DFT results

When a sheet of PbI2 (P3m1) (2 layers) is calculated with rVV10, the VBM depth below vacuum is 6.36 eV.